| crystal | symmetry | theory | result |
|---|---|---|---|
| CNb3Pt | Cmcm, No. 63 | r2SCAN | modulus of elasticity in shear 82.0 GPa; Young modulus 220 GPa; transverse contraction ratio 0.34; mass per unit volume 10.6 g/cm³; modulus of hydrostatic compression 233 GPa; universal anisotropy index A^U 0.34 |
| AsPS2Sc4 | P2/m, No. 10 | r2SCAN | modulus of elasticity in shear 67.7 GPa; Young modulus 165 GPa; transverse contraction ratio 0.22; mass per unit volume 3.88 g/cm³; modulus of hydrostatic compression 98.4 GPa; universal anisotropy index A^U 0.37 |
| Sc4HfZn5 | P4/mmm | r2SCAN | (ρλ)_max (worst transport axis) 30.5 ×10⁻¹⁶ Ω m² |
| CaMgZn | P4/nmm, No. 129 | r2SCAN | B0 37 GPa |